Simulation summary

Crystal, Symmetry, System, Method, Cubic forces at classical thermal displacements percent of harmonic, Four phonon percent of heat carrying phonons scattering, Tunnelling percent of conductivity
RuSbAs, "Pmn21, no. 31", at T = 300 K, DFT (r2SCAN), 13, 5, 0.00
Pd3P2Se6S2, "P-3m1, no. 164", at T = 300 K, r2SCAN+rVV10, 17, 10, 3
CoCr2SeS3, "Imm2, no. 44", at T = 300 K, DFT (r2SCAN), 17, 4, 1
aluminum trifluoride (AlF3), "Im-3, no. 204", at T = 300 K, DFT (r2SCAN), 13, 7, 7